Q: What does DFT (r2SCAN) give for Ti substituting for Hf at the (110) twin boundary in monoclinic HfO2 (substituting on the most open Hf site, charge 0, one solute atom per 1.15 nm²) (remark: not checked against measurements)?
A: The segregation energy relative to a substitutional site in bulk HfO2 (negative = favorable segregation) is -0.36 eV.